Calculated properties

- ordered BaAs₀.₂₅P₂.₇₅ (P1): DFT-r2SCAN volume per atom 26 Å³ per atom
- Ba₄SnSiS₈ (Pm): HSE12+SOC (remark: doubtful: it includes the strain energy of another functional's geometry) mixing energy relative to Ba₂SiS₄ and Ba₂SnS₄ in the P21/m structure 8.530 meV/atom
- HfTaW₂Mo₄ (P4/mmm): HISS N(E) within ~0.2 eV of EF 0.512 states/eV per atom
- ordered Ag₂Te₀.₅Se₀.₅ (P2₁): DFT-PBEsol volume per atom 21 Å³ per atom
- In₃Al₄P₇ (R3m), keeping the In₃Al₄As₇ lattice: HISS+SOC calculated min. direct gap 2.346 eV
- GaPOS₃ (P1): DFT-r2SCAN (remark: doubtful) hole effective mass (harmonic mean over directions) 1.524 m_e
- Zr2Ru3PtSi3 (Amm2): MACE-MPA-0 (machine-learned potential) volume per atom 15 Å³ per atom
- Li₂MgCl₄ (Cmmm): DFT-HSE06 volume per atom 20 Å³ per atom